Simulation summary

| Compound | Case | Method | Remark | Shortest Si–O bond length [Å] | Longest Si–O bond length [Å] | Si-C bond distance [Å] | Perpendicular height above the outermost heavy atom of the adsorbate-free substrate [Å] |
|---|---|---|---|---|---|---|---|
| silylated SiO2 (α-cristobalite, (101) face) with 2.4 –OSi(CH₃)₃ and 2.4 residual OH per nm² | Si atom (in a molecule with no bond to the surface; bonded to 3 O and C) of intact adsorbed SiPh(OMe)3, θ = 0.61 nm⁻² | r²SCAN+rVV10 | one of several forms of this termination | 1.62 | 1.64 | 1.85 | 0.6 |